Crystal  Case  Theory  Remark  Result
N2 on the fully Si–CH3 terminated Si(111) surface  coverage 0.87 per nm², intact  r²SCAN+rVV10  not checked against measurements  E_ads (negative for stable adsorption) -0.08 eV
F⁻-mediated splitting of Sc(OH)F(H2O)-OSc(OH)2(H2O) (Sc2O3 model cluster) at its Sc–O bond under aqueous conditions  3 further explicit waters, etchant at 1 mol/L, a path on which the metal first binds the new group  PBE0-D3(BJ)/SMD//B3LYP-D4  this method missed its lab check; the metal has fewer neighbors than in many solids, so may react far more easily than its film; the metal may hold too few waters; ωB97M-V's barriers on metals are below measured ones; forms with a further bridge, which can be much lower, were left out  Gibbs energy of activation at 25 °C taken as the largest increase from the reactants or any preceding minimum 42.7 kJ/mol; log10 of the Eyring rate constant per bond (s⁻¹) at 25 °C and 1 M etchant 5.3
amorphous Ga-Zn oxide (Ga:Zn = 5:1)  Ga atom (bonded to 4 O at 1.82 to 1.88 Å) (the lower in coupling of 2 such), defect-free, quenched sample 5  HSE06 on r²SCAN geometries  such values missed their lab check; a learned potential made the glass  C_Q(⁷¹Ga) -9.2 MHz
upward diffusion of subsurface boron at the Ni/Si-terminated (010) facet of NiSi  axes b < a < c, 1.7 B atoms/nm², from its most stable site up to 2.15 Å deep to that on the surface  rev-vdW-DF2  not checked against measurements; a host atom moved far off its site; metastable, as a structure with a displaced host atom lies over 1 eV lower  Ea (overall, without ZPE) 0.42 eV; zero-point energy correction to the barrier -0.04 eV; attempt frequency ν0 (T = 300 °C) 1.1e+13 s⁻¹
defect complex of N_O and F near the interface of amorphous HfO2 on amorphous In2O3  0.6 Å into the amorphous In2O3 from interface 1  r²SCAN  one site in one model; one charge is only metastable; the glass itself may hold the carrier; its depth differs with its charge; the same calculation in HSE06 missed its lab check  defect level (-1/-2) above EV of a-In2O3 1.68 eV
gaseous BF3(py)  name: trifluoro(pyridine)boron  binary-encounter-Bethe (BEB) theory on G0W0 levels//ωB97X-D3(BJ)  not checked against measurements  electron energy E_max at peak ionization cross section 92 eV
exposed (100) plane of delta-phase ZnCl2  ligand transfer Cl* + Zn(C2H5)2 → C2H5* + ZnCl(C2H5), which hands C2H5 to a top Zn atom (originally bonded to 4 Cl), 1.82 nm² cell  ωB97M-V//r²SCAN+rVV10  not checked against measurements  adsorption energy before reaction (negative if bound) -0.60 eV; E_rxn, isolated reactants to isolated products 0.53 eV; final-state energy before desorption, relative to the separated reactants 0.16 eV; E_des of the gaseous product 0.37 eV; ΔE (separated reactants → separated products, most stable surface structure found) 0.37 eV
freestanding Hf0.5Zr0.5O2 membrane with (001) faces and 6 cation layers, derived from the monoclinic P21/c polymorph  Hf and Zr in alternate planes, 2×1 cell, bare, doped with 2 Ga for Hf and 1 O vacancy per 53 Å² cell, dopants in the outermost cation layer at the face with the lower vacuum level before doping  PBEsol on r²SCAN+rVV10 geometries  the same calculation in r2SCAN+rVV10 missed its lab check; the doped film is only metastable with the dopants in the middle  E_seg(Ga) vs. slab center, negative means segregation is favored -0.996 eV per Ga
rock salt-type GaN:Zn,Mo (25% Zn, 8.33% Mo, relative to all cations)  stress-free, one quasi-random Ga32Zn12Mo4N48 cell  DFT-LDA  the same calculation in r2SCAN+rVV10 missed its lab check; an electronic state is unsure; a structure has almost no gap, so the k-mesh may be too coarse  energy relative to the wurtzite phase 609.8 meV per formula unit
Ge(001) with an overlayer of GeO2  Ge atom (bonded to 3 Ge at 2.46 to 2.52 Å; 0.0 Å from the defect's centre; 0.6 Å into the Ge from the interface) at a Ge dangling bond (backed by three Ge) (charge -1; 0.6 Å into the Ge from the interface) in a stack  r²SCAN ΔSCF on HSE06 geometries  atoms' shifts narrowly missed their lab check; one small model of the interface  Ge 2p core-level shift relative to the mean binding energy inside defect-free Ge -1.08 eV
GaN  Be dopant on a Ga site adjacent to the Li interstitial (Be_Ga–Li_i), in its lowest form at each charge  DD-r²SCAN  not checked against measurements  lowest eigenvalue of the elastic dipole tensor in charge state 0 (positive for lattice expansion) -5.6 eV; P2 (q = 0), elastic dipole tensor eigenvalue with P1 ≤ P2 ≤ P3 (positive for expansion) -3.7 eV; largest eigenvalue of the defect force-dipole tensor at charge 0 (positive when the defect expands the lattice) -1.9 eV
polar Pca2₁ Hf0.5Zr0.5O2 with cation-site fractions of 3.12% Sr and 3.12% W  stress-free, one quasi-random Hf15Zr15SrWO64 cell, uniform polarization reversal through the tetragonal structure  DFT-LDA  not checked against measurements  ΔE(reversed − initial), same dopant site occupancy -5.1 meV per formula unit; ½ΔP on switching, c-axis component 55.8 μC/cm2